DFT-PBEsol run on Al₂InGaSe₄ (aluminum indium gallium selenide), neutral V_Al (next to 1 In and 3 Se) in a sheet, 32-atom host supercell, chemical potentials taken from the elemental phases (remark: doubtful: it includes the strain energy of another functional's geometry) finished: energy of formation = 2.29 eV
DFT (LDA) run on MgO (magnesium monoxide) in P4₂/mnm, neutral V_Mg, supercell size: 32 atoms, chemical potential limit: Mg-rich finished: energy of formation = 9.55 eV
DFT (LDA) run on zinc-blende gallium mononitride in F-43m, neutral Nᵢ, supercell size: 32 atoms, chemical potential limit: N-rich finished: energy of formation = 4.62 eV
DFT-PBE run on Se (elemental selenium) in P3₁21, neutral Oᵢ, 27-atom host supercell, chemical potentials taken from the elemental phases (remark: doubtful: it includes the strain energy of another functional's geometry) finished: energy of formation = 0.34 eV